Crystal & Case & Method & Remark & Cl-C distance at the transition state (a bond that the reaction breaks) [Å] & Lower bound on the transition state's imaginary frequency [cm-1] \\
\hline
bare monoclinic ZrO2(001) & etch step CH3Cl(g) → CH3 (on 1 O) + Cl (on 2 Zr) (CH3Cl breaking its C-Cl bond), 1.07 nm² cell & r2SCAN+rVV10 & the surface is metastable, as it has a lower form & 2.46 & 538 \\